Simulation summary

palladium ditelluride in #205 | HSE03 | theoretical ε(lowest unoccupied) − ε(highest occupied): 0.000 eV
HfZr2S6 in P-31m | r2SCAN+D3(BJ) | elastic tensor component C44: 10.25 GPa | Voigt-Reuss-Hill Poisson ratio ν_VRH: 0.221
Ti6In6PN2 in #12 | DFT-PBEsol | N(E) within ~0.4 eV of EF: 0.561 states/eV per atom | Ti2In2N–Ti2In2P mixing energy (R-3m endmembers as reference): 21.55 meV atom⁻¹
Zr4RhGa in #97 | PET-OMat-S (machine-learned potential) (remark: without LO-TO splitting) | highest-frequency Γ mode without LO–TO splitting: 237 cm-1
ZnAlGaSe4 in #74 | vdW-DF | formation enthalpy: -0.68 eV per atom
Zr2CrWTa4C8 in #2 | r2SCAN+rVV10 | net magnetization: 0.14 μB/atom
Mg2Al3GaO8 in R-3m | SG4 | electron effective mass m*: 0.35 m_e
Co6AlGe in #123, neutral Co vacancy (V_Co) (site 2 of 3), 32-atom cell | DFT-PBEsol | N(E) within ~0.4 eV of EF: 1.156 states/eV per atom | spin polarization P close to the Fermi level: -57.40 % | largest single-site spin moment (m_max): 1.678 Bohr magnetons
(110)-oriented B4CO4 surface in #82, 4.0 Å film | DFT-r2SCAN | EA: 3.58 eV
TaRh in #11 | PBEsol+DMFT | largest local d moment surviving at long times in the paramagnet: 0.037 Bohr magnetons | highest instantaneous on-site magnetic moment of the d electrons: 1.257 Bohr magnetons
BaAu3TlIn2 in #6 | r2SCAN+D3(BJ)-ATM | formation enthalpy: -0.51 eV per atom
CdHg2S3 in #44 | DFT-r2SCAN | theoretical smallest direct gap: 0.337 eV